{"compound": "Ge(100)-(2×1), with one OH and one H on each dimer, and every OH on the same side of the row", "system": "Cl atom (bonded to Ge of the surface; accepting an H bond from O) of reacted Cl2 (split into Cl (on Ge) and Cl (with no bond to the surface)), coverage 0.78 per nm²", "method": "r2SCAN+rVV10", "remark": "other products may be lower", "bond length between adsorbate Cl and surface Ge [Å]": 2.22, "r(H···A) as hydrogen-bond acceptor from O–H [Å]": 2.58, "vertical distance above the highest heavy atom of the adsorbate-free surface [Å]": 0.2}